First-principles data

GaBiCl6 (space group P312, No. 149)
functional: SevenNet-0+D3(BJ) (machine-learned potential)
bulk modulus B0: 12 GPa

Hf2MoPd (space group Fm-3m, No. 225)
functional: MS2
atomic volume: 17 Å³/atom

Ru2PtCu2Al3 (space group Cmm2)
functional: PBEsol
theoretical Eg: 0.0 eV

Mg2LaZn2 (space group I4/mmm, No. 139), -2% biaxial strain in the (110) plane
functional: r²SCAN
atomic volume: 22 Å³/atom

TiW3 (space group P4/mmm)
functional: r²SCAN
electrical resistivity at 300 K: 7 μΩ cm

Heusler TiNi2In
functional: r²SCAN
remark: without LO-TO splitting
top zone-centre optical mode: 228 cm-1

AgCuF6 (space group R-3, No. 148), +2.4% biaxial strain in the (11-20) plane
functional: SevenNet-0 (machine-learned potential)
atomic volume: 15 Å³/atom

BeO (space group P42/mnm), +4.5% uniaxial strain along [100], other dimensions held
functional: r²SCAN
remark: without LO-TO splitting
top zone-centre optical mode: 969 cm-1
lab value: unstrained BeO (bromellite, P63mc): highest zone-centre phonon 1097 cm⁻¹ (Raman)